Computed values

- α-cristobalite SiO2(101) with 4.9 single silanols per nm², C atom (in C3H10HfNO2; bonded to 3 H and N) of the adsorbed product of the step O-Hf(NEtMe)2(OH)* + H2O → O-Hf(NEtMe)(OH)2* + HNEtMe (earlier: Hf(NEtMe)4 binds at O-H and loses NEtMe as HNEtMe, then H2O replaces the grafted group's NEtMe with OH, releasing HNEtMe), coverage 0.61 per nm²: HSE06 ΔSCF on r²SCAN+rVV10 geometries (remark: not checked against measurements; the product may have lower forms) C 1s core-level shift (CLS) vs. C bonded to 3 H and N in gas-phase TEMAH, averaged over 4 such atoms 0.46 eV
- hydroxylated monoclinic HfO2(-111), with 2.3 terminal OH and 2.3 bridging OH per nm², C atom (in C13H17HfO; bonded to 3 C and Hf; one of 2 alike) of the adsorbed product of the step O-H* + Hf(MeCp)2Me(OMe) → O-Hf(MeCp)2(OMe)* + CH4, coverage 0.76 per nm²: r²SCAN ΔSCF on r²SCAN+rVV10 geometries (remark: not checked against measurements; the product may have lower forms) core-level C 1s binding-energy shift (relative to C bonded to 3 C and Hf in gaseous Hf(MeCp)2Me(OMe)) -0.07 eV